Compound; Case; Functional; Remark; Quadrupole coupling C_Q of ⁶⁷Zn [MHz]; Field-gradient asymmetry η
InGaZnO4 in the amorphous state; "Zn atom (neighbours O at 1.98, 1.98, 2.02 and 2.05 Å; nearest metal Ga at 2.98 Å; 2.67 Å from the defect) at an O vacancy (charge +2; the missing O was bonded to 1 In, 1 Ga and 1 Zn; nearest metals Ga at 2.3 Å, In at 2.5 Å, Zn at 2.7 Å, Ga at 2.7 Å and Ga at 3.2 Å)"; HSE06 on r²SCAN geometries; "such values missed their lab check; a learned potential made the glass"; 48.6; 0.16